Formula & Case & Method & Remark & Al 2p3/2 BE shift from the substrate signal [eV] \\
\hline
amorphous Al2O3 with 7.2 OH groups/nm² & surface Al atom (bonded to 4 O, and to N of the adsorbate; 1.7 Å below the adsorbate-free surface's top heavy atom) beside intact adsorbed SiMe3(NMe2), adsorbate coverage of 0.90 per nm² & HSE06 ΔSCF on r2SCAN+rVV10 geometries & its lab check passed, but had no case like this; one small patch, and a learned potential made the glass; the surface is metastable, as it has a lower form & 0.74 \\